DFT results

When In3Ga2AlP6 in P3m1 is calculated with PBEsol, the lowest zone-centre optic mode frequency (negative when imaginary) is 38.05 cm-1.